## BiFe2InO6 (R3)
r²SCAN+U results
Bi-projected mean phonon frequency: 101 cm⁻¹
Fe-projected mean phonon frequency: 246 cm⁻¹
In-projected mean phonon frequency: 161 cm⁻¹
O-projected mean phonon frequency: 395 cm⁻¹

## Fe4TeSe3 (Amm2)
r²SCAN+rVV10 results
mean phonon frequency: 165 cm⁻¹
Debye characteristic temperature from the first moment of the phonon spectrum: 317 K
largest phonon band gap: 0 cm⁻¹
zero-point energy: 30.7 meV per atom
heat capacity per unit mass at constant volume and 298 K: 0.319 J/g·K